First-principles data

According to DFT-r2SCAN, tetragonal Ti2Te in #139 has an interband ε2 (0.5 eV) of 26, an interband ε2 (0.75 eV) of 20, an interband ε2 (1 eV) of 16, an interband ε2 (1.25 eV) of 22, an interband ε2 (1.5 eV) of 24 and an interband ε2 (2 eV) of 23.

At the DFT-r2SCAN level, TaNiB in Cmcm shows a resistivity times mean free path along worst axis of 43.1 ×10⁻¹⁶ Ω m².

At the DFT-r2SCAN level, monoclinic LaIr2Al3 in #12 shows a reflectance (450 nm) of 47 %, a reflectance (550 nm) of 54 %, a reflectance (633 nm) of 59 % and a reflectance (650 nm) of 59 %.

At the r2SCAN+rVV10 level, cubic Li3TlTiS4 in #215 shows a theoretical band gap of 2.9 eV.

At the DFT-r2SCAN level, CaNbRu2 in P4/mmm shows a wavelength (dip in reflectance) of 420 nm and a reflectance (dip in reflectance) of 45 %.

At the r2SCAN shifted to the HSE06 gap level, monoclinic strontium hydroxide iodide (Sr(OH)I) in #12 shows a refractive index at 589 nm (at 10° from c) of 1.83, a refractive index at 589 nm (along b) of 1.84 and a refractive index at 589 nm (nearly perpendicular to the bc plane) of 1.86.

At the DFT-r2SCAN level, Cu3(OH)2F4 in P21/c shows an elastic constant (C11) of 102 GPa, an elastic constant (C12) of 37.7 GPa, an elastic constant (C13) of 46.5 GPa, an elastic constant (C22) of 83.8 GPa, an elastic constant (C23) of 61.3 GPa and an elastic constant (C33) of 153 GPa.

According to DFT-r2SCAN, Sc4GaGeN in Cmcm has an interband ε2 (3 eV) of 11 and an interband ε2 (5 eV) of 8.6.